DFT results

Compound  System  Functional  Remark  BE(Mo 3d5/2) relative to the Fermi edge with single-line experimental calibration [eV]  EB(Mo 3d5/2) − EB(substrate Mo 3d5/2) [eV]  Initial-state contribution to the substrate-referenced molybdenum 3d5/2 binding-energy shift [eV]  Final-state component of the Mo 3d5/2 CLS (referenced to the substrate line) [eV]
clean Mo(110)  surface Mo atom (bonded to 10 Mo, and to Cl of the adsorbate; 0.1 Å above the adsorbate-free surface's top heavy atom; one of 7 alike) beside the adsorbed product of the step MoCl4* → MoCl3* + Cl* (earlier: MoCl5 dissociates at its bond to Cl), coverage 0.89 per nm²  r²SCAN ΔSCF on r²SCAN+rVV10 geometries  its lab check passed, but had no case like this; the product may have lower forms  227.75  -0.15  -0.02  -0.13